DFT results

With DFT-r2SCAN, we obtain for N substituting for O (2-fold site) in Ca3Ga2O6 (I4/mmm) (4.17% N) a total spin moment per cell of 1 Bohr magnetons and a maximum atom-resolved spin moment of 0.647 Bohr magnetons.